Computed values

Formula, Symmetry, System, Functional, Remark, "Initial-state Al 2p BE shift vs. the perfect crystal (avg. of 2 atoms, 2.2 Å from defect center) [eV]", "Initial-state Al 2p BE shift vs. the perfect crystal (avg. of 6 atoms, 2.8 Å from defect center) [eV]"
α-Al2O3, "R-3c, No. 167", "interstitial iron atom, defect charge of +2", DFT-r2SCAN, "such values missed their lab check, which had only other elements; the ground state's spin is unsure", 1.01, 0.85